At the r2SCAN level, Mg4ZnCdO6 in C2/m shows an average high-frequency dielectric constant of 3.648 and a directionally averaged long-wavelength refractive index of 1.910.
According to r2SCAN, the zinc titanium fluoride ZnTiF₆ in Fm3̄m, cubic ((001) in-plane biaxial strain of +1.5%) has an average high-frequency dielectric constant of 2.352, a directionally averaged long-wavelength refractive index of 1.534 and a linear birefringence (e-ray index minus o-ray index) of -0.003.